DFT results

Q: What does r2SCAN give for tetragonal ZrNbSb (space group I4/mmm)?
A: The lowest zone-center optical phonon frequency (negative if imaginary) is 88.92 cm⁻¹.

Task: estimate the HSE12s+SOC result for triclinic SnPbSe4O12 (space group P-1).
Answer: calculated electronic band gap 3.57 eV

Q: What does MACE-MPA-0 (machine-learned potential) give for orthorhombic TiTaNbAl9 (space group Fmm2)?
A: The lowest zone-center optical phonon frequency (negative if imaginary) is 102.5 cm⁻¹.

Task: estimate the PBEsol result for trigonal MgAu2ZnSn (space group P3m1) (at the lattice parameters of MgAu2ZnAl) (remark: without LO-TO splitting).
Answer: maximum zone-center phonon frequency (no LO-TO splitting) 310 cm⁻¹